DFT results

We ran DFT-r2SCAN on Cu5Au2Al (space group I4/mmm) (on the lattice of Cu5Zn2Al) and found that its density of states N(E) averaged over approximately EF ± 0.2 eV is 0.263 states/eV per atom, its VRH shear modulus G is 63.74 GPa, its modulus of elasticity (Hill average) is 175.4 GPa, its elastic tensor component C11 is 304.0 GPa, its elastic tensor component C12 is 220.4 GPa and its elastic tensor component C13 is 217.1 GPa.

We ran DFT-PBEsol on MoCrCN (space group P3m1) (-2% (0001) biaxial strain) and found that its density of states N(E) averaged over approximately EF ± 0.2 eV is 0.461 states/eV per atom, its mean Fermi velocity ⟨vF⟩ is 4.436 10⁵ m/s, its elastic strain energy is 17.42 meV per atom and its mean in-plane stress σ∥ (positive = tensile) is -15.67 GPa.

We ran DFT-r2SCAN on IrGe (space group P21/c) (on the lattice of IrSi) and found that its density of states N(E) averaged over approximately EF ± 0.2 eV is 0.110 states/eV per atom.

When TiRu4Ge3 (space group I4/mmm) is calculated with PBEsol+SOC, the density of states N(E) averaged over approximately EF ± 0.2 eV is 0.140 states/eV per atom.